Formula & Space group & Functional & Mean plasma frequency [eV] \\
\hline
AsSe3Sn & R3m & r2SCAN+rVV10, from the Fermi surface & 3.06 \\
YAl2Si2 & P-3m1 & r2SCAN, from the Fermi surface & 4.78 \\
PbTi3 & P6_3/mmc & r2SCAN, from the Fermi surface & 2.21 \\
Sc2Zn3 & Cmcm & r2SCAN, from the Fermi surface & 3.80 \\
TaFeB & P-62m & r2SCAN, from the Fermi surface & 2.33 \\
Pt3Ru & P4/nmm & r2SCAN, from the Fermi surface & 6.83 \\
Hf4InN3 & P6_3/mmc & r2SCAN, from the Fermi surface & 2.83 \\
Ca2Ga & C2/m & r2SCAN, from the Fermi surface & 2.59 \\
As2NaSn2 & R-3m & r2SCAN+rVV10, from the Fermi surface & 2.74 \\
rock-salt ScSe & Fm-3m & r2SCAN, from the Fermi surface & 6.03 \\
AgPdTl & P6_3/mmc & r2SCAN+rVV10, from the Fermi surface & 7.43 \\
CNY4 & Imma & r2SCAN, from the Fermi surface & 2.59 \\
In3Ti4Zn & P4/mmm & r2SCAN, from the Fermi surface & 3.48 \\
D023 ZrAl3 & I4/mmm & r2SCAN, from the Fermi surface & 4.45 \\
Au2Pt3 & R-3m & r2SCAN, from the Fermi surface & 6.19 \\
Si3Sr2Zn5 & P4mm & r2SCAN, from the Fermi surface & 4.03 \\